Computed values

Calculations on the 197Au Mössbauer parameters of Ga2InAu (space group #11) with r2SCAN yield a ΔEQ(Au) of 1.57 mm/s, a gold electric field gradient (Vzz) of 14.2 ×10²¹ V/m² and a (Vxx − Vyy)/Vzz at the Au site of 0.49.
With HSE06 with spin–orbit coupling, we obtain for In0.1875Al0.1875Ga0.625N/In0.375Al0.625N on GaN(0001) (remark: this method failed a lab check: barrier for holes) a valence band discontinuity ΔEv (positive if higher in In0.1875Al0.1875Ga0.625N) of 0.131 eV.
Calculations on GaMnSr2O5 (space group #69) with r2SCAN yield a mean-field ordering temperature of 276 K, a Curie–Weiss temperature of -277 K, an energy span of the magnon dispersion of 39 meV, a largest spin-wave velocity of 17 km s⁻¹ and a smallest spin wave velocity of 9.9 km s⁻¹.
With r2SCAN with spin–orbit coupling, we obtain for Rh5Ni2Fe (space group #139) a μ_orb of Fe (spins ∥ c) of 0.055 Bohr magnetons and a local orbital moment on Fe for spin quantisation along the a axis of 0.059 Bohr magnetons.
With r2SCAN with spin–orbit coupling, we obtain for holes in 51R-SiC (space group R3m) a thermopower S with 1e+18 carriers/cm³ at 300 K of 604 uV/K, a thermopower S with 1e+19 carriers/cm³ at 300 K of 406 uV/K, a thermopower S with 1e+20 carriers/cm³ at 300 K of 213 uV/K and a thermopower S with 1e+21 carriers/cm³ at 300 K of 69 uV/K.
Calculations on W on Sc's site in Sc6WO12 (space group R-3) (in the growth that favours it most) with r2SCAN with HSE06 band edges yield a defect formation energy ΔHD,q (q = +3, EF = EV) of -9.40 eV, a defect formation energy ΔHD,q (q = +2, EF = EV) of -5.92 eV, a defect formation energy ΔHD,q (q = +1, EF = EV) of -2.30 eV, a defect formation energy ΔHD,q (q = 0, EF = EV) of 1.89 eV, a defect formation energy ΔHD,q (q = -2, EF = EV) of 10.38 eV and a defect formation energy ΔHD,q (q = -3, EF = EV) of 14.95 eV.
With r2SCAN, we obtain for Ga2PtLa5 (space group #55) a platinum electric field gradient (Vzz) of 16.9 ×10²¹ V/m² and a (Vxx − Vyy)/Vzz at the Pt site of 0.74.
Calculations on SrRuIrP2 (space group I-4m2) with r2SCAN yield a magnitude of e²qQ/h at the Ru site of 19.0 MHz, a highest nuclear quadrupole resonance frequency of ruthenium of 5.70 MHz, an iridium electric field gradient (Vzz) of 14.9 ×10²¹ V/m², a (Vxx − Vyy)/Vzz at the Ir site of 0.00, a magnitude of e²qQ/h at the Ir site of 294 MHz and a highest nuclear quadrupole resonance frequency of iridium of 147 MHz.
With r2SCAN with spin–orbit coupling, we obtain for Ir2MnZr3 (space group #123) a μ_orb of Mn (spins ∥ c) of 0.011 Bohr magnetons, a μ_orb of Ir (spins ∥ c) of 0.010 Bohr magnetons, a Mn orbital magnetic moment (spin quantization axis along [110]) of 0.006 Bohr magnetons and an Ir orbital magnetic moment (spin quantization axis along [110]) of 0.021 Bohr magnetons.
With HSE06, we obtain for a Pd substitutional on Ti in melt-quenched amorphous TiO (atomic ratio Ti:O = 33.3:66.7) (mean value for the sites sampled) (remark: this method missed its lab check; a learned potential made the glass; only 3 of 6 sites gave a value) an unrelaxed charge transition level from E_VBM, -2 → -3 in the -2 geometry of 4.30 eV and an E_CBM − ε_vert(-2→-3) of -0.07 eV.
With HSE06 with spin–orbit coupling, we obtain for ZnAg2Ba2O2Se2 (space group #64) a Seebeck coefficient S (undoped, DOS scattering, 900 K) of -1051 uV/K.
Calculations on Hg2PbSrF8 (space group #119) with r2SCAN yield a lead electric field gradient (Vzz) of 0.92 ×10²¹ V/m².
Calculations on ordered AgInTe1.5S0.5 (space group #5) with r2SCAN+rVV10 yield a single-axis rms displacement u_rms (Ag, 298 K) of 0.190 Å, a single-axis rms displacement u_rms (In, 298 K) of 0.136 Å, a single-axis rms displacement u_rms (Te, 298 K) of 0.138 Å and a single-axis rms displacement u_rms (S, 298 K) of 0.135 Å.
With r2SCAN, we obtain for MgCu2SiSe2S2 (space group #42) a single-axis rms displacement u_rms (Cu, 298 K) of 0.128 Å, a single-axis rms displacement u_rms (Mg, 298 K) of 0.118 Å, a single-axis rms displacement u_rms (Si, 298 K) of 0.087 Å, a single-axis rms displacement u_rms (Se, 298 K) of 0.097 Å and a single-axis rms displacement u_rms (S, 298 K) of 0.096 Å.
Calculations on negative charge carriers (e⁻) in rhombohedral Sb2Se3 with HSE06 with spin–orbit coupling yield a thermopower S with 1e+18 carriers/cm³ at 900 K of -32 uV/K.
With r2SCAN, we obtain for Au2BaO2 (space group #141) a gold electric field gradient (Vzz) of -39.1 ×10²¹ V/m² and a (Vxx − Vyy)/Vzz at the Au site of 0.84.
With r2SCAN+U shifted to the HSE06 gap, we obtain for MnV2O4 (space group I41/a) a direct absorption edge (α = 1 μm⁻¹) of 2.86 eV, a theoretical onset energy in excess of the band gap Eg of 0.07 eV, a direct absorption edge (α = 10 μm⁻¹) of 2.92 eV, a coefficient of direct absorption for 589 nm light of 0.00 per μm and an ideal solar cell efficiency for a 0.5 μm thick absorber with direct absorption only of 6.1 %.
With DD-RSH-CAM, we obtain for a vacancy on the Sb sublattice in cubic K3Sb (space group #225) an E(3+/2+) - E_VBM of 0.07 eV, an E_CBM - E(3+/2+) of 1.76 eV, an E(2+/1+) - E_VBM of 0.88 eV, an E_CBM - E(2+/1+) of 0.96 eV, an E(1+/0) - E_VBM of 1.83 eV and an E_CBM - E(1+/0) of 0.01 eV.
Calculations on TiFeCo2 (space group P4/mmm) with r2SCAN with spin–orbit coupling yield a magnetic anisotropy constant K of -0.023 MJ/m³ and a magnetocrystalline anisotropy (MCA) of -0.0024 meV per magnetic atom.
Calculations on a-TiO2 on a GaP substrate with r2SCAN (remark: a learned potential made the glass; this method failed its lab check) yield a density ρ of the insulating film of 3.211 g/cc and an electronic dielectric constant of the gate insulator of 4.547.
Calculations on In4IrBa (space group #51) with r2SCAN yield an iridium electric field gradient (Vzz) of -2.03 ×10²¹ V/m² and a (Vxx − Vyy)/Vzz at the Ir site of 0.86.
With r2SCAN+rVV10, we obtain for tetragonal NbAs(001)/rhombohedral Al4C3(0001) (remark: this method failed a lab check: work of separation) a work of separation of 0.53 J/m².
With r2SCAN, we obtain for IrNi3 (space group #59) an iridium electric field gradient (Vzz) of -1.22 ×10²¹ V/m², a (Vxx − Vyy)/Vzz at the Ir site of 0.63, a magnitude of e²qQ/h at the Ir site of 24.1 MHz and a highest nuclear quadrupole resonance frequency of iridium of 12.8 MHz.
With r2SCAN with spin–orbit coupling, we obtain for PtK2As2 (space group #63) (remark: The undoped crystal's own electrons and holes change the coefficient by 10 μV/K or more up to 10¹⁸ per cm³ at 300 K, up to 10²⁰ at 600 K and up to 10²⁰ at 900 K, and the second set's often at heavier doping and lower temperature too. Those values, of which some even have their sign reversed, hang on the gap, and on giving electrons and holes the same relaxation time. r2SCAN usually makes a gap too narrow) a Seebeck coefficient S (undoped, DOS scattering, 300 K) of 246 uV/K and a Seebeck coefficient S (undoped, DOS scattering, 600 K) of 200 uV/K.
With r2SCAN+rVV10, we obtain for the 193Ir Mössbauer parameters of IrCs2I2Br4 (space group #139) a ΔEQ(Ir) of 2.14 mm/s, an iridium electric field gradient (Vzz) of 13.9 ×10²¹ V/m² and a (Vxx − Vyy)/Vzz at the Ir site of 0.00.
With HSE06 with spin–orbit coupling, we obtain for negative charge carriers (e⁻) in U2K2O7 (space group #14) a max. power factor/τ (T = 600 K) of 21 ×10¹⁰ W/(m K² s) and a max. power factor/τ (T = 900 K) of 27 ×10¹⁰ W/(m K² s).
With r2SCAN, we obtain for AlAu6Ba2Ge (space group #71) a (Vxx − Vyy)/Vzz at the Ge site of 0.30.
With r2SCAN+rVV10 with HSE06 band edges, we obtain for the rhombohedral Bi2Te3(0001)/hexagonal WS2(0001) heterojunction a valence band discontinuity ΔEv (positive if higher in Bi2Te3) of 0.22 eV and a conduction band discontinuity ΔEc (positive if higher in Bi2Te3) of -1.19 eV.
With r2SCAN+rVV10, we obtain for AuBiF8 (space group #11) a magnitude of e²qQ/h at the Au site of 55.4 MHz and a highest nuclear quadrupole resonance frequency of gold of 29.6 MHz.
Calculations on Rb6Cl5 (space group #12) with r2SCAN+rVV10 yield a formation energy per atom of -2.04 eV per atom.
Calculations on a-DyO0.91N0.39 on a 4H-SiC substrate with r2SCAN with hybrid band edges (remark: a learned potential made the glass; this method failed a lab check: barrier for electrons; 4f levels left out) yield a conduction band discontinuity ΔEc (positive if higher in DyO0.91N0.39) of -0.109 eV.
With r2SCAN, we obtain for TaAuZn (space group P4/nmm) a magnitude of e²qQ/h at the Au site of 10.2 MHz and a highest nuclear quadrupole resonance frequency of gold of 5.10 MHz.